Simulation summary

| Compound | Space group | System | Theory | Computed minimum direct energy gap [eV] |
|---|---|---|---|---|
| LaSO | Cmce, #64 | - | HSE | 3.073 |
| lead(IV) sulfide (PbS2) | R-3m, #166 | at the lattice parameters of SnS2 | r2SCAN+D3(BJ) | 0.758 |
| 2H-YCuO2 | P63/mmc | - | GW (G0W0 from r2SCAN) | 3.728 |
| In2ZrN2 | R-3m, #166 | - | rVV10 | 0.379 |
| CsRbCaFI3 | Imm2, #44 | - | DD-RSH-CAM | 6.142 |
| Ir2SbAsSe2 | P21, #4 | -0.75% strain applied along the [001] axis | r2SCAN0 | 2.958 |
| lithium oxide (Li2O) | Pnma, #62 | +1% strain along the [010] axis, no transverse cell relaxation | HSE | 7.385 |
| aluminum niobate (AlNbO4) | P2/c, #13 | - | HISS+SOC | 5.680 |